First-principles data

PBE gives Ru$_3$Ta (Pm$\bar{3}$m, #221) a K$_0$ of 288 GPa.
PBE gives PbMg (R$\bar{3}$m, #166) a K$_0$ of 37 GPa.
PBEsol predicts that hafnium(IV) selenide (P2$_1$/c, #14) has a K$_0$ of 58 GPa.
LDA gives CSi$_{11}$ (R3, #146) a K$_0$ of 106 GPa.
PET-OMat-S (machine-learned potential) gives NbHf$_2$TiO$_8$ (Cmm2, #35) a K$_0$ of 208 GPa.
MACE-MPA-0 (machine-learned potential) predicts that Al$_3$IrPt$_4$ (P3m1, #156) has a K$_0$ of 196 GPa.
PET-OMAD-S (machine-learned potential) predicts that BeZn4Te5 (I-4m2) has a K$_0$ of 50 GPa.
SevenNet-l3i5 (machine-learned potential) predicts that antiperovskite Ca3PbO (Pm-3m) has a K$_0$ of 61 GPa.